First-principles data

crystal & space group & theory & remark & formation energy per atom [eV per atom] \\
\hline
NdMg₄Ca & F4̄3m, #216 & MACE-MPA-0 (machine-learned potential) & not the ground state & -0.09 \\